Computed values

Compound	Space group	Theory	L* value	CIELAB red-green coordinate a*	b*	C*_ab
LaAlBi₂	P6/mmm, No. 191	r²SCAN+rVV10	77	3	1	3